Simulation summary

When Al3As3Ga2P2 (Imm2, no. 44) is calculated with DFT-PBEsol, the compression modulus is 77 GPa. When Be3SSe2TeZn (Cm, no. 8) is calculated with MACE-MPA-0+D3(BJ) (machine-learned potential), the compression modulus is 81 GPa. When VFe2Co (P4/mmm) is calculated with MACE-MPA-0 (machine-learned potential), the compression modulus is 190 GPa. We ran PET-OMat-S (machine-learned potential) on C6Si5Sn (P3m1, no. 156) and found that its compression modulus is 184 GPa.